{"formula": "palladium fluoride PdF4", "sg": "Cmce", "case": "freestanding sheet, 3-layer stack", "xc": "LDA", "vacuum work function [eV]": 9.44}
{"formula": "aluminum bismuth sulfide AlBiS2", "sg": "R-3m", "case": "(11-20) surface plane, 5.2 Å slab", "xc": "rev-vdW-DF2", "vacuum work function [eV]": 4.93}
{"formula": "yttrium gold aluminum silicide Y3AuAl3Si2", "sg": "P-62m", "case": "(10-10) surface plane, 17.9 Å slab", "xc": "r2SCAN", "vacuum work function [eV]": 2.80}
{"formula": "MAX-phase V2GaC", "case": "(11-20) surface plane, 7.3 Å slab", "xc": "GAM", "vacuum work function [eV]": 3.72}
{"formula": "intermetallic CoNi2Al4", "sg": "R-3m", "case": "(0001) surface plane, 6.5 Å slab", "xc": "r2SCAN", "vacuum work function [eV]": 4.58}
{"formula": "zirconium titanium chromium nitride Zr2Ti2CrN5", "sg": "I4mm", "case": "(110) surface plane, 4.4 Å slab", "xc": "HSE06", "remark": "not the ground state", "vacuum work function [eV]": 2.39}
{"formula": "β-MoNi4", "case": "(101) surface plane, 8.9 Å slab", "xc": "BEEF-vdW", "vacuum work function [eV]": 4.94}
{"formula": "zirconium carbide Zr6C5", "sg": "C2/m", "case": "(110) surface plane, 9.5 Å slab", "xc": "PBEsol", "vacuum work function [eV]": 2.62}
{"formula": "PdCu2Al", "sg": "F-43m", "case": "(110) surface, 4.2 Å film", "xc": "PBEsol", "vacuum work function [eV]": 4.81}
{"formula": "intermetallic Ti4IrAu", "sg": "P4/mmm", "case": "(110) surface plane, 4.3 Å slab", "xc": "LDA", "vacuum work function [eV]": 3.74}
{"formula": "intermetallic Zr2Ni4ZnAl", "sg": "P-3m1", "case": "(10-10) surface plane, 14.1 Å slab", "xc": "LDA", "vacuum work function [eV]": 4.07}
{"formula": "intermetallic La3IrNi2Sn3", "sg": "P-62m", "case": "(10-10) surface plane, 6.4 Å slab", "xc": "r²SCAN+rVV10", "vacuum work function [eV]": 2.66}